Simulation summary

1. Cd3BeSeTe3 (Pmm2, #25): HSE06 theoretical bandgap energy 1.8 eV
2. lanthanum iridium germanide (LaIrGe) (P63/mmc, #194): r2SCAN a-axis length 4.258 angstrom, lattice parameter c 8.604 angstrom, crystal density 9.928 g cm⁻³, mean nearest-neighbor separation 2.728 angstrom
3. As4Se3 (R-3m, #166): vdW-DF-cx (remark: without LO-TO splitting) maximum zone-center phonon frequency (no LO-TO splitting) 262 cm^-1
4. potassium sodium silver fluoride (K2NaAgF6) (Fm-3m, #225): HSE06 (remark: doubtful: a missing or small moment may come from starting with too little spin, or none) theoretical bandgap energy 0.0 eV
5. ScYPtGa intermetallic (Amm2, #38): HSE06 bulk modulus 86 GPa
6. CaZnCN (P4/nmm, #129): PBEsol E_f -0.3 eV per atom
7. GaPO4 (C2221, #20): r2SCAN (remark: without LO-TO splitting) maximum zone-center phonon frequency (no LO-TO splitting) 1172 cm^-1
8. cadmium zinc sulfide (CdZn2S3) (P3m1, #156), 1.5 GPa: PBEsol+D3(BJ) (remark: without LO-TO splitting) maximum zone-center phonon frequency (no LO-TO splitting) 367 cm^-1
9. copper titanium telluride (Cu2TiTe3) (Imm2, #44): PBEsol bulk modulus 60 GPa
10. Ga4AlN2As3 (R3m, #160): r2SCAN (remark: without LO-TO splitting) maximum zone-center phonon frequency (no LO-TO splitting) 691 cm^-1
11. InAl3Sb2As2 (Amm2, #38): HSE06 me* 0.13 m0
12. La2O2BrI (P4mm, #99): r2SCAN+D3(BJ) atomic volume 24 Å^3/atom
13. CuC2NH2Br (P-1, #2), +2.4% (010) biaxial strain, out-of-plane dimension fixed: rVV10 elastic strain energy 1.898 meV/atom, avg. in-plane stress (+ = tension) 0.840 GPa
14. CaNi4O8 (R-3m), -1.5% uniaxial strain along [0001]: HISS theoretical bandgap energy 2.3 eV
15. gold nickel oxide (AuNiO2) (P63/mmc, #194): PBEsol atomic volume 11 Å^3/atom
16. Y2AuZn intermetallic (Pm, #6): r2SCAN a-axis length 3.745 angstrom, unit cell dimension b 4.589 angstrom, lattice parameter c 5.614 angstrom, crystal density 7.777 g cm⁻³, mean nearest-neighbor separation 2.927 angstrom, β angle of the conventional unit cell 103.1 degrees
17. IrBiS (P213): r2SCAN a-axis length 6.190 angstrom, crystal density 12.13 g cm⁻³, mean nearest-neighbor separation 2.524 angstrom [observed: a = 6.143 Å (pyrite type, 298 K, ordered), density 12.41 g/cm³ (pyrite type, 298 K, ordered, X-ray density)]
18. In2GaBP4 (Pmm2): HSE06 E_f -0.2 eV per atom
19. indium gallium nitride (InGa4N5) (I-4m2, #119): r2SCAN softest optical mode frequency at q = 0 (negative if unstable) 98.76 cm^-1, average electronic part of the relative permittivity 6.056, mean long-wavelength refractive index 2.461
20. Pt3Au6ZnHg2 (Cmm2): r2SCAN density of states within about 0.4 eV of the Fermi energy 0.299 states/eV per atom
21. ZrWSn2Se4S4 (P-1): PET-MAD-S 1.6 (machine-learned potential) atomic volume 25 Å^3/atom
22. strontium yttrium ruthenium silicide (SrYRu2Si2) (P4mm, #99), in the LaYRu2Si2 lattice: PBEsol phonon-induced electrical resistivity parallel to the basal plane at 300 K 73.47 μΩ·cm, c-axis electron-phonon resistivity at 300 K 53.85 μΩ·cm, total EPC strength λ 0.414, 300 K electron mean free path 2.881 nm
23. OsTlOCl4 (C2/m, #12), +3% (100) biaxial strain: rVV10 density of states within about 0.2 eV of the Fermi energy 0.648 states/eV per atom, elastic strain energy 18.02 meV/atom, avg. in-plane stress (+ = tension) 4.014 GPa
24. AlClI2 (P1, #1): r2SCAN0 theoretical bandgap energy 4.3 eV
25. Sc2PSe (P4/mmm, #123), in the Sc2AsSe lattice: HSEsol theoretical bandgap energy 0.0 eV
26. TaNiGa intermetallic (F-43m, #216): TPSS (remark: doubtful: the gap is so narrow that the bands may be inverted) harmonic mean of the directional hole effective masses 0.159 m0
27. lutetium hafnium oxide (Lu2Hf2O7) (C2/m, #12), in the La2Hf2O7 lattice: DD-r2SCANH theoretical bandgap energy 6.6 eV
28. Na4Au2PSb (Amm2): PET-OMat-S (machine-learned potential) bulk modulus 28 GPa
29. yttrium scandium aluminum nitride (Y3Sc2AlN6) (C2/m, #12): MACE-MPA-0 (machine-learned potential) softest optical mode frequency at q = 0 (negative if unstable) -311.0 cm^-1
30. hafnium oxide (Hf3O) (R-3c, #167): PET-MAD-S 1.6 (machine-learned potential) atomic volume 17 Å^3/atom
31. cadmium tin sulfide (Cd4SnS5) (I4/mmm, #139), 0.5 GPa: r2SCAN density of states within about 0.2 eV of the Fermi energy 0.084 states/eV per atom
32. tantalum zinc gallium germanide (TaZnGaGe) (I-4m2, #119): PBEsol bulk modulus 142 GPa